Simulation summary

the tin–rhenium neutral-atom pair in isolation (lowest-energy electronic solution found) was studied in scalar-relativistic r2SCAN, where its highest occupied orbital energy (0.4 Å apart) equals -4.88 eV, its highest occupied orbital energy (0.45 Å apart) equals -4.50 eV, its highest occupied orbital energy (0.5 Å apart) equals -4.53 eV, its highest occupied orbital energy (0.6 Å apart) equals -5.87 eV, its highest occupied orbital energy (0.7 Å apart) equals -5.62 eV and its highest occupied orbital energy (0.8 Å apart) equals -5.53 eV.
the lithium–magnesium neutral-atom pair in isolation (lowest-energy electronic solution found) was studied in scalar-relativistic r2SCAN, where its highest occupied orbital energy (1.2 Å apart) equals -3.75 eV, its highest occupied orbital energy (1.3 Å apart) equals -3.61 eV, its highest occupied orbital energy (1.4 Å apart) equals -3.45 eV, its highest occupied orbital energy (1.5 Å apart) equals -3.29 eV, its highest occupied orbital energy (1.6 Å apart) equals -3.13 eV and its highest occupied orbital energy (1.8 Å apart) equals -2.86 eV.